According to r2SCAN, TlV4Se6S2 (space group #8) (remark: the magnetic order is undecided) has a largest atomic magnetic moment of 1.44 μ_B, a magnetization of 0.18 T, a spin polarization ratio at the Fermi energy (absolute value) of 56 % and an energy change from FM to the most stable non-FM ordering of 1 meV per magnetic atom.
At the r2SCAN level, a (110)-oriented surface of HgAlSiO4(OH) (space group #62) shows a surface energy of 0.83 J/m².
At the r2SCAN level, a (110)-oriented surface of Fe2MnAl (space group #139) shows a surface energy of 2.10 J/m².
According to r2SCAN, a (104)-oriented surface of SrPd2Bi2 (space group #129) has a surface energy of 0.67 J/m².